Simulation summary

Compound; Case; Theory; net Bader charge on Zr in the ground state [e]; Shift in the QTAIM atomic charge of Zr from its value in the defect-free crystal [e]
baddeleyite (ZrO2); substitutional fluorine on the oxygen site, charge +1, on the O site with 3 Zr at 2.05 to 2.16 Å, atom: Zr with 6 O at 2.05 to 2.24 Å and 1 F at 2.20 Å, 2.2 Å from the defect; r2SCAN; 2.68; 0.02